Compound	Space group	Case	Theory	Remark	Work function φ [eV]
tetragonal WMo	P4/nmm	(100) slab, film 6.7 angstroms in thickness	r2SCAN+SOC	-	4.81
TaPdNiTe3	-	Pd_{Ni}[0] center in a sheet, supercell size: 36 atoms	HSE06	-	4.81
Sr2Sc2Bi2S	I4/mmm	(100) surface, 7.3 Å film	r²SCAN	-	3.01
tetragonal B3N2P	I-4m2	(100) slab, film 6.9 angstroms in thickness	PBEsol	-	4.57
monoclinic SrPt2SnAs	P2_1/m	(010) slab, film 4.5 angstroms in thickness	rMS-RPBEl	-	3.32
Sr3Al2Ge2	-	(010) film, approximately 7 Å thick	SOGGA	-	3.28
Rh2B	Pnnm	(001) surface, 6.3 Å film	rev-vdW-DF2	-	5.25
ZrTi3Te8	R-3m	sheet, 1 layer	r²SCAN	-	4.99
orthorhombic TiCoAl	Cmcm	(001) slab, film 8.0 angstroms in thickness	mBEEF	-	4.26
Ca4IrPt	C2/c	(001) surface, 7.8 Å film	LDA	-	2.36
tetragonal Rh4Pt	I4/m	(101) slab, film 9.7 angstroms in thickness	r2SCAN+SOC	-	4.69
monoclinic Pd2AsTe	P2_1/c	(001) slab, film 8.6 angstroms in thickness	HSE12s	-	4.94
ScAu2Al	Fm-3m	(110) surface, 6.9 Å film	r²SCAN	-	4.06
monoclinic Co2Ni8Zn	C2/m	(100) slab, film 12.2 angstroms in thickness	PBEsol	-	4.55
tetragonal ZrTi4Co	P4/mmm	(110) slab, film 4.2 angstroms in thickness	r²SCAN	-	3.96
orthorhombic TaIr5	Cmmm	(010) slab, film 17.4 angstroms in thickness	r²SCAN	-	4.97
CeTeCl	-	(001) film, thickness of about 8 Å, with substitution of the outermost Te by O	PBEsol+SOC	-	3.71
tetragonal Nb5S4	I4/m	(101) slab, film 12.5 angstroms in thickness	AM05	-	3.34
hexagonal Zr4AsN2S	P-6m2	(11-20) slab, film 8.4 angstroms in thickness	LDA	-	3.62
Mg2Pd4Sn3	-	(001) film, ~9 Å thick ({0001} of the parent hexagonal lattice), outermost Sn replaced by Si	r²SCAN	doubtful	4.98
tetragonal Sc3CoZn2	P4/mmm	(110) slab, film 9.0 angstroms in thickness	LDA	-	3.83
IrRh3	I4/mmm	(100) surface, 9.5 Å film	PBEsol	-	5.34
monoclinic Cr2Ta2C3	C2/m	(110) slab, film 8.6 angstroms in thickness	BEEF-vdW	-	3.61
tetragonal MgLaSn	P4/nmm	(100) slab, film 4.6 angstroms in thickness	r²SCAN	-	3.20
trigonal Pt2Pd7	P-31m	(11-20) slab, film 9.5 angstroms in thickness	HSE06	-	5.11
YGa3Al2	P-3m1	(10-10) surface, 15.7 Å film	HSE06	-	4.13
tetragonal LaRhGa	P4/nmm	(100) slab, film 4.3 angstroms in thickness	PBEsol	-	3.42
ZrRh2	-	(100) film, thickness of about 11 Å, with substitution of the outermost Rh by As	r²SCAN	-	3.99
tetragonal Ni2TlSe2	I4/mmm	(101) slab, film 7.3 angstroms in thickness	rVV10	-	4.90
orthorhombic YZn2Ge2	Cmcm	(110) slab, film 7.8 angstroms in thickness	r²SCAN	-	4.17
tetragonal Ta6VFe	I4/mmm	(100) slab, film 8.9 angstroms in thickness	PBEsol	-	4.73
tetragonal MgSc2Ge2	P4/mbm	(101) slab, film 12.0 angstroms in thickness	r²SCAN	-	3.51